r2SCAN+SOC predicts that the (001) surface of ZrPtGa2 in Pnma (4.9 Å film) (remark: doubtful: it includes the strain energy of another functional's geometry) has an E_surf of 1.65 J/m2. r²SCAN gives the (10-10) surface plane of Ni3Sr2 in P-3m1 (t_film = 10.5 Å) (remark: doubtful: the cells may be in different spin or electronic states, so their differences needn't come from the stated change) an E_surf of 1.17 J/m2.